## monoclinic zirconia (#14), Al–La complex (Al_Zr–La_Zr)
hybrid DFT (HSE06) results
remark: the host may rearrange around Al_Zr–La_Zr(0)
(0/-2) level relative to the valence band maximum: 1.66 eV
(0/-2) level's depth below the conduction band minimum: 3.55 eV

## Ti2O(PO4)2 (#2), F substituting for O (F_O), 2i site, fractional coordinates 0.25, 1.0, 0.11, growth regime where this defect forms most readily
r2SCAN with HSE06 band edges results
remark: further charges may be stable
formation energy E_f of the defect with charge +1 for a Fermi level at the top of the valence band: -2.87 eV
formation energy E_f of the defect with charge 0 for a Fermi level at the top of the valence band: 0.61 eV

## indium phosphide, Hf_i diffusion, zinc-blende, 4+ charge state
CCSD(T) embedded in RPA+ results
3D migration barrier: 2.55 eV

## BiTa7O19 (#188), Ta on the Bi site (Ta_Bi)
r2SCAN with HSE06 band edges results
number of unpaired electrons in the +2 charge state: 0.00
number of unpaired electrons in the +1 charge state: 1
number of unpaired electrons in the 0 charge state: 2